With r2SCAN, we obtain for Hf$_{2}$TiN$_{4}$ (space group C2/m, monoclinic) a volumetric mass density of 8.39 g/cc and a crystal binding energy relative to isolated atoms of 7.03 eV atom⁻¹.
Calculations on FeScTaO$_{5}$ (space group Cmc2$_{1}$, orthorhombic) with r2SCAN+U yield a volumetric mass density of 5.81 g/cc and an energy relative to competing phases of 36 meV atom⁻¹.
With r2SCAN+U, we obtain for BaMo$_{2}$O$_{4}$ (space group Fd$\bar{3}$m, cubic) a volumetric mass density of 6.11 g/cc and an energy relative to competing phases of 104 meV atom⁻¹.
With r2SCAN+rVV10, we obtain for SiSeF₈ (space group P2₁2₁2₁) a volumetric mass density of 3.24 g/cc, an energy relative to competing phases of 17 meV atom⁻¹ and a crystal binding energy relative to isolated atoms of 4.06 eV atom⁻¹.
With r2SCAN, we obtain for Sc$_{4}$C$_{3}$ (space group I4/mmm, tetragonal) a volumetric mass density of 3.49 g/cc, an energy relative to competing phases of 154 meV atom⁻¹, a crystal binding energy relative to isolated atoms of 6.05 eV atom⁻¹ and a N(E$_{F}$) of 0.39 per eV per atom.
With r2SCAN, we obtain for LaCu$_{3}$O$_{6}$ (space group R$\bar{3}$, rhombohedral) a volumetric mass density of 6.27 g/cc, an energy relative to competing phases of 142 meV atom⁻¹ and a crystal binding energy relative to isolated atoms of 4.58 eV atom⁻¹.
With r2SCAN, we obtain for ordered In$_{0.4}$Ga$_{0.6}$N (space group P2$_{1}$, monoclinic) a volumetric mass density of 6.56 g/cc, an energy relative to competing phases of 16 meV atom⁻¹ and a crystal binding energy relative to isolated atoms of 4.14 eV atom⁻¹.
With r2SCAN, we obtain for W$_{6}$Co$_{6}$Si (space group R$\bar{3}$m, rhombohedral) a volumetric mass density of 15.11 g/cc, an energy relative to competing phases of 31 meV atom⁻¹, a crystal binding energy relative to isolated atoms of 6.28 eV atom⁻¹ and a N(E$_{F}$) of 0.59 per eV per atom.